{"compound": "Zn5Cd5S8Se2", "space_group": "No. 8", "system": "neutral zinc vacancy (site 4 of 5), 40-atom cell, from the pure elements", "method": "SevenNet-l3i5 (machine-learned potential)", "E_f [eV]": 3.1}
{"compound": "CoFe5Ge6", "space_group": "No. 10", "system": "neutral iron-on-germanium antisite (next to 6 Fe), 24-atom cell, from the pure elements", "method": "DFT-PBEsol", "E_f [eV]": 1.3}
{"compound": "AlBN2", "space_group": "No. 115", "system": "neutral nitrogen vacancy (next to 4 B), 32-atom cell, from the pure elements", "method": "DFT-HSE06", "remark": "doubtful: it includes the strain energy of another functional's geometry", "E_f [eV]": 6.7}
{"compound": "InAgLi2Cl6", "space_group": "No. 146", "system": "neutral indium interstitial, 30-atom cell, from the pure elements", "method": "OFR2", "remark": "doubtful: it includes the strain energy of another functional's geometry", "E_f [eV]": 1.2}
{"compound": "Sn4InAg15", "space_group": "No. 123", "system": "neutral oxygen interstitial, 40-atom cell, from the pure elements", "method": "DFT-PBEsol", "remark": "doubtful", "E_f [eV]": -0.2}
{"compound": "Hg3Cd2Te5", "space_group": "No. 8", "system": "neutral cadmium vacancy, 30-atom cell, from the pure elements", "method": "rev-vdW-DF2", "remark": "doubtful", "E_f [eV]": 2.0}
{"compound": "WTiMo2S8", "space_group": "Imm2", "system": "neutral Ti-on-Mo antisite, 24-atom cell, from the pure elements", "method": "rVV10", "E_f [eV]": -0.4}
{"compound": "Sn3SrBa4O12", "space_group": "No. 229", "system": "neutral barium interstitial, 40-atom cell, from the pure elements", "method": "PET-OMat-S (machine-learned potential)", "E_f [eV]": 0.7}